{"compound": "cubic CuInSn", "space_group": "F-43m", "method": "r²SCAN-L", "density of states within about 0.2 eV of the Fermi level [states/eV per atom]": 0.372, "mean Fermi velocity [10⁵ m/s]": 11.39}
{"compound": "cubic CoAl7", "space_group": "Fm-3m", "method": "r²SCAN", "density of states within about 0.2 eV of the Fermi level [states/eV per atom]": 0.504}
{"compound": "cubic Mn2RuSi", "space_group": "F-43m", "method": "PBEsol", "remark": "doubtful", "density of states within about 0.2 eV of the Fermi level [states/eV per atom]": 0.311, "mean Fermi velocity [10⁵ m/s]": 2.387, "spin polarisation near the Fermi level [%]": 79.04, "largest spin moment on one atom [μB]": 2.513}
{"compound": "RuRh2Pt", "space_group": "I-4m2", "method": "HSEsol", "density of states within about 0.2 eV of the Fermi level [states/eV per atom]": 0.905, "mean Fermi velocity [10⁵ m/s]": 5.717}
{"compound": "tetragonal ZrNb2Al", "space_group": "P4/mmm", "method": "PBEsol", "density of states within about 0.2 eV of the Fermi level [states/eV per atom]": 0.960, "shear modulus (Hill average) [GPa]": 60.39, "Young's modulus (Hill average) [GPa]": 157.4, "elastic constant C11 [GPa]": 187.4, "elastic constant C12 [GPa]": 127.0, "elastic constant C13 [GPa]": 84.45}
{"compound": "orthorhombic Ti3Au2NiGaAl2", "space_group": "Amm2", "system": "at the lattice parameters of Ti3Rh2NiGaAl2", "method": "r²SCAN+rVV10", "density of states within about 0.2 eV of the Fermi level [states/eV per atom]": 0.645}
{"compound": "tetragonal RhSn2", "space_group": "I4/mcm", "method": "WC", "density of states within about 0.2 eV of the Fermi level [states/eV per atom]": 0.413}
{"compound": "rhombohedral ordered Ga0.5Al0.5O", "space_group": "R-3m", "system": "ε_[1-100] = -1.2%, uniaxial", "method": "PBEsol", "density of states within about 0.2 eV of the Fermi level [states/eV per atom]": 0.021, "energy relative to the unstrained cell [meV/atom]": 1.454, "uniaxial stress, positive in tension [GPa]": -3.788}